| formula | space group | case | theory | result |
|---|---|---|---|---|
| wurtzite GaN | - | defect pair of a substitutional Mn impurity at the Ga site and a substitutional Ca impurity at the Ga site (MnGa–CaGa), 0 charge state, S = 3/2, symmetry close to Cs | DD-PBE0 on HSE06 geometries | integrated spin density summed over all Ca sites 0.00 electrons; integrated spin density summed over all Ga sites 0.10 electrons; integrated spin density summed over all Mn sites 2.92 electrons; integrated spin density summed over all N sites -0.03 electrons |
| beta-Ga2O3 | - | defect pair of interstitial Li and a substitutional Ca impurity at the Ga site (Li_i–Ca_Ga), charge state +1, total spin 1/2, Ga site with CN = 6 (avg. Ga–O 2.00 Å), point group ≈ C1 | PBEsol on HSE06 geometries | integrated spin density summed over all Ca sites 0.00 electrons; integrated spin density summed over all Ga sites -0.01 electrons; integrated spin density summed over all Li sites 0.00 electrons; integrated spin density summed over all O sites 1.02 electrons |
| monoclinic HfO2 | P21/c | Ca on Hf's site next to Nb on Hf's site, charge -2, spin 1/2, about C1 symmetry | DD-PBE0 on HSE06 geometries | integrated spin density summed over all Ca sites 0.00 electrons; integrated spin density summed over all Hf sites 0.04 electrons; integrated spin density summed over all Nb sites 0.75 electrons; integrated spin density summed over all O sites 0.20 electrons |